DFT results

Formula; Symmetry; Theory; Result
Mg6AuAl2; P-62m; r²SCAN; "mean Bader basin volume (Mg) 7.5 Å³; mean Bader basin volume (Au) 45.0 Å³; mean Bader basin volume (Al) 44.7 Å³"
Ag5In2Sn2; P-1; r²SCAN; "colour CIELAB (L*) 91; colour CIELAB (a*) -1; colour CIELAB (b*) 0.00; colour CIELAB (C*) 1"